Calculated properties

We ran GFN1-xTB (tight binding) on Al5Ga2As5Sb2 in R3m and found that its volume is 23.6 Å3/atom.

When Sr2HfMnO6 in P4/mmm (+1.2% biaxial strain in the (001) plane) is calculated with PET-OMat-S (machine-learned potential) (remark: not the ground state), the volume is 13.3 Å3/atom.